DFT results

Ni5O8 [R-3m], sulfur dopant on an oxygen site (S(O)) (3-fold site), on 1 of 16 sublattice sites | PBEsol+DMFT | maximum long-time d-shell magnetic moment in the paramagnetic phase: 1.841 μB | largest instantaneous d-shell moment m_inst: 1.891 μB
MgZn6O7 [Cm], gallium dopant on a zinc site (Ga(Zn)) (site 3 of 6), on 1 of 18 sublattice sites | optPBE-vdW | calculated largest energy gap near the Fermi level: 1.060 eV | calculated energy gap between occupied and unoccupied states: 0.000 eV
NiAs-type PdTe, niobium dopant on a palladium site (Nb(Pd)), on 1 of 16 sublattice sites | HSE12s | average DOS within approximately ±0.4 eV of the Fermi level: 0.486 states/eV per atom
B20 CoSi [P213] | PBEsol+DMFT | maximum long-time d-shell magnetic moment in the paramagnetic phase: 0.057 μB | largest instantaneous d-shell moment m_inst: 1.272 μB
HfTiP [P31m], neutral phosphorus-site vacancy (V(P)) (next to 6 Hf and 3 Ti), calculated in a cell of 27 atoms | PBEsol | average DOS within approximately ±0.4 eV of the Fermi level: 0.707 states/eV per atom
Ti2Fe2IrRhAl2 [P-4m2] | HSE06 | calculated largest energy gap near the Fermi level: 1.300 eV | calculated energy gap between occupied and unoccupied states: 1.300 eV
Ti2Ir6B [Fm-3m] | HSE06 | average DOS within approximately ±0.4 eV of the Fermi level: 0.274 states/eV per atom
PdZn2F6 [P-31m], neutral H interstitial, 27-atom cell | WC (remark: doubtful: a missing or small moment may come from starting with too little spin, or none) | average DOS within approximately ±0.4 eV of the Fermi level: 0.494 states/eV per atom
SrCu2O3 [Cmmm], calcium dopant on a copper site (Ca(Cu)), on 1 of 12 sublattice sites | PBEsol | energy of substitution: -3.79 eV
Cs2K4I5Br [Amm2] | AM05 (remark: doubtful: it includes the strain energy of another functional's geometry) | E_mix (ref. CsK2Br3 and CsK2I3, both I4/mmm): 7.539 meV atom⁻¹
CdHgZn2Te4(0 1 0) [Cm], slab thickness = 8.8 Å | PBEsol | surface energy: 0.22 J m⁻²
Sb3Se4 [R-3m], isolated sheet, 1 ML | optB86b-vdW (remark: doubtful: it includes the strain energy of another functional's geometry) | heat of formation: -0.14 eV per atom
alpha-B(10-11), slab thickness = 8.0 Å | SOGGA | work function: 4.75 eV [measured: B (phase not stated): work function = 4.5 eV (photoelectric)]
ZrSe2I2 [C2/m], sheet, 4 layers | HSE06+D3 | cleavage energy: 0.16 J m⁻²
In3SbS6(0 1 0) [P21/m], slab thickness = 5.8 Å | r2SCAN | surface energy: 0.62 J m⁻²
Cr8Co [I4/mmm] | MACE-MPA-0 (machine-learned potential) | K0: 177 GPa